Calculations on TlInBr3 (R3) with r²SCAN yield a Debye temperature from elastic constants of 87.42 K. Calculations on Pb2Fe2OS2F2 (I4/mmm) (at 4 GPa) with PBEsol+DMFT yield a long-time d-shell moment in the paramagnet (maximum over sites) of 3.759 μ_B and a largest instantaneous d-shell moment m_inst of 3.795 μ_B. With GGA-PBEsol, we obtain for ScTaO4 (P21/c) a direction-averaged n(0) of 2.324. With GGA-PBEsol, we obtain for GaAuSr4 (P4/mmm) a c33 of 27.95 GPa, a c44 of 11.53 GPa, a direction-averaged ωp of 3.430 eV, a Drude ħω_p (ab-plane component) of 3.507 eV, a c-axis Drude plasma frequency of 3.272 eV and a direction-averaged ρλ of 19.49 10⁻¹⁶ Ω m². Calculations on Sn2Mg2Sr (I4/mmm) (uniaxial [110] strain of +2.4%) with HSE yield a calculated VBM–CBM gap of 0.0 eV. Calculations on In5N3As2 (C2) with r²SCAN yield a lowest q = 0 optical phonon frequency ν_opt (minus sign if imaginary) of 74.54 1/cm. With LDA, we obtain for Sr2Sb2O2S3 (C2/m) a conduction-band effective mass of 0.35 m₀. Calculations on SnHgCu2Te3Se (Cm) with GGA-PBEsol yield an atomic volume of 28 A^3/atom. With r²SCAN, we obtain for FeLiI4 (I-4) (remark: not the ground state) a crystal density of 3.906 g cm⁻³, an average nearest-neighbour interatomic distance of 2.596 Å, a lattice parameter along the a axis of 6.422 Å, a lattice parameter c of 11.76 Å and a mean I-site bond distance (CN = 2) of 2.672 Å. Calculations on hexagonal Mn3Ge (P63/mmc) with HISS (remark: doubtful; without LO-TO splitting) yield a top zone-centre optical mode of 232 1/cm. With r²SCAN, we obtain for PbSnSi2O8 (C2/m) a formation energy of -2.0 eV per atom. With r²SCAN, we obtain for LuMgNO (P4/mmm) a conduction-band effective mass of 0.24 m₀.